According to HSE06, a Si dangling bond (backed by two N and one O) with Al in place of the Si near the interface of SiO2 on Si3N4 (0.7 Å into the amorphous Si3N4 from interface 2) (remark: one site in one model; one charge is only metastable; the glass itself may hold the carrier; this method missed its lab check) has a (-1/-2) charge transition level above the a-Si3N4 VBM of 4.59 eV.